First-principles data

Task: estimate the HSE result for gallium interstitial near the heterointerface of an amorphous Al2O3 film on amorphous InGa3Zn2O8 (1.8 Å from interface 1 on the a-InGa3Zn2O8 side, q = +3: 4 O neighbours, q = +1: 3 O + 1 Zn neighbours) (remark: one site in one model; the glass itself may hold the carrier; includes a wider rearrangement of the stack; not converged with the cell's size; an unsure charge correction; its depth differs with its charge; this method missed its lab check).
Answer: defect level (+3/+1) above E_V of a-InGa3Zn2O8 2.83 eV, CTL (+3/+1) depth below the a-InGa3Zn2O8 CBM 0.03 eV, defect level (+3/+1) above E_V of a-Al2O3 2.58 eV and CTL (+3/+1) depth below the a-Al2O3 CBM 2.86 eV

Task: estimate the HSE result for Mg on Ga's site near the interface of amorphous HfO2 on amorphous InGa3Zn2O8 (0.5 Å into the amorphous InGa3Zn2O8 from interface 2, at a site bonded to 4 O) (remark: one site in one model; a metastable level; this method missed its lab check).
Answer: defect level (0/-1) above E_V of a-InGa3Zn2O8 1.00 eV, CTL (0/-1) depth below the a-InGa3Zn2O8 CBM 1.86 eV, defect level (0/-1) above E_V of a-HfO2 0.92 eV and CTL (0/-1) depth below the a-HfO2 CBM 4.63 eV